DFT results

With r2SCAN+rVV10, we obtain for the ordered Ca₃Sb₁.₅P₀.₅(010) surface [P2₁/c] (top layer Ca, then Ca and CaSb, from the bulk band edges) an electron affinity of 1.80 eV.
With r²SCAN, we obtain for the (011) surface of Ag2FeSiS4 [Pc] (ending in half a plane of Ag over Ag and S, from the bulk band edges) an electron affinity of 4.34 eV.
With r²SCAN, we obtain for the W₂AgLaO₈(11-1) surface [C2/m] (top layer O, then O, from the bulk band edges) an electron affinity of 4.33 eV.
With r²SCAN, we obtain for the GaZn₂CuS₄(001) surface [I-42m] (top layer half a layer of Zn, then 2 S, from the bulk band edges) an electron affinity of 3.29 eV.